Simulation summary

Formula; Symmetry; Theory; Formation energy per atom [eV per atom]
Ag3CdLi2; No. 164; LDA; -0.22